{"formula": "Ba2CaPbSe4", "sg": "P2/m", "xc": "hybrid DFT (HSE06)", "computed electronic band gap [eV]": 2.75}
{"formula": "rhombohedral Sn2Ge3SeTe4", "sg": "R3m", "xc": "SCAN+rVV10", "computed electronic band gap [eV]": 0.44}
{"formula": "Ti6RhCu", "sg": "I4/mmm", "xc": "DFT (LDA)", "computed electronic band gap [eV]": 0.00}
{"formula": "rhombohedral PdAu2", "sg": "R-3m", "case": "(11-20) surface, film thickness 5.7 Å", "xc": "DFT-PBEsol", "computed electronic band gap [eV]": 0.00}
{"formula": "Ta2Al", "case": "(101)-oriented slab, slab thickness of about 10 Å", "xc": "hybrid DFT (HSE06)", "computed electronic band gap [eV]": 0.00}
{"formula": "trigonal Mg4Rh2Ag3", "sg": "P-3m1", "case": "(10-10) surface, film thickness 11.5 Å", "xc": "PBEsol+DMFT", "computed electronic band gap [eV]": 0.00}
{"formula": "tetragonal Zr2CoNiSb2", "sg": "I-42d", "xc": "HISS", "computed electronic band gap [eV]": 0.00}
{"formula": "NaAg2Cl3", "sg": "I4/mmm", "case": "(100) surface, 5.8 Å film", "xc": "HISS", "computed electronic band gap [eV]": 3.63}
{"formula": "orthorhombic HfTi7N4", "sg": "Imm2", "case": "(010) surface, film thickness 3.5 Å", "xc": "HISS", "computed electronic band gap [eV]": 0.00}
{"formula": "tetragonal CaRuRhC2", "sg": "I-4m2", "case": "(100) surface, film thickness 3.7 Å", "xc": "rev-vdW-DF2", "computed electronic band gap [eV]": 0.00}
{"formula": "tetragonal Li2WPd9", "sg": "P4/mmm", "xc": "DFT-PBEsol", "computed electronic band gap [eV]": 0.00}
{"formula": "tetragonal Co2PdSi2", "sg": "P4/mbm", "case": "(100) surface, film thickness 9.9 Å", "xc": "DFT (r2SCAN)", "computed electronic band gap [eV]": 0.00}
{"formula": "tetragonal Nb2Mo3", "sg": "P4/mmm", "xc": "DFT (r2SCAN)", "computed electronic band gap [eV]": 0.00}
{"formula": "GdScO3", "sg": "Pnma", "xc": "HISS", "computed electronic band gap [eV]": 7.08}
{"formula": "HfZrN", "sg": "P3m1", "case": "(11-20) surface, 14.5 Å film", "xc": "r2SCAN+SOC", "computed electronic band gap [eV]": 0.00}
{"formula": "hexagonal RhCo3", "sg": "P6_3/mmc", "case": "(0001) surface, film thickness 4.1 Å", "xc": "DFT-PBEsol", "computed electronic band gap [eV]": 0.00}
{"formula": "MgCeCu2", "sg": "P63/mmc", "xc": "DFT (r2SCAN)", "computed electronic band gap [eV]": 0.00}
{"formula": "Ba2Sr7", "sg": "P-3m1", "case": "(10-11) surface, 10.5 Å film", "xc": "DFT-PBEsol", "computed electronic band gap [eV]": 0.00}
{"formula": "Pt3Si", "sg": "Pnma", "case": "(100) surface, 8.3 Å film", "xc": "hybrid DFT (HSE06)", "computed electronic band gap [eV]": 0.00}
{"formula": "tetragonal Hg2MgZnSe4", "sg": "I-4", "xc": "DFT (r2SCAN)", "computed electronic band gap [eV]": 0.89}
{"formula": "tetragonal In3P2Sb", "sg": "I-4m2", "xc": "GW (G₀W₀@r2SCAN)", "computed electronic band gap [eV]": 0.52}
{"formula": "tetragonal PdAuAl4", "sg": "P4/mmm", "case": "(101) surface, film thickness 10.3 Å", "xc": "hybrid DFT (HSE06)", "computed electronic band gap [eV]": 0.00}
{"formula": "rhombohedral NiAgF2", "sg": "R-3m", "case": "(11-20) surface, film thickness 5.8 Å", "xc": "PBEsol+DMFT", "computed electronic band gap [eV]": 0.66}
{"formula": "spinel MgGa2O4", "sg": "Fd-3m", "xc": "hybrid DFT (HSE06)", "computed electronic band gap [eV]": 5.13}
{"formula": "NaAlAsO4F", "sg": "C2/c", "xc": "N12-SX", "computed electronic band gap [eV]": 6.23}
{"formula": "Pt2Pd3Zn2", "case": "(100)-oriented slab, thickness: approx. 13 Å, indexing: ordered cell", "xc": "vdW-DF-cx", "computed electronic band gap [eV]": 0.00}
{"formula": "tetragonal Mg2PtSn", "sg": "P4/mmm", "case": "(110) surface, film thickness 6.6 Å", "xc": "hybrid DFT (HSE06)", "computed electronic band gap [eV]": 0.00}
{"formula": "triclinic Ir2Rh3Ni2", "sg": "P-1", "xc": "HISS", "computed electronic band gap [eV]": 0.00}
{"formula": "CaPdAgSi2", "case": "(100)-oriented slab, ~10 Å thick, outermost Ag replaced by Cd", "xc": "hybrid DFT (HSE06)", "computed electronic band gap [eV]": 0.00}
{"formula": "rhombohedral Sr2PtAl", "sg": "R3m", "case": "(11-20) surface, film thickness 6.5 Å", "xc": "DFT-PBEsol", "computed electronic band gap [eV]": 0.00}
{"formula": "tetragonal HgZnSe2", "sg": "I-42d", "case": "(110) surface, film thickness 4.2 Å", "xc": "N12-SX", "computed electronic band gap [eV]": 2.53}
{"formula": "Pd3Si4", "sg": "C2/m", "xc": "hybrid DFT (HSE06)", "computed electronic band gap [eV]": 0.00}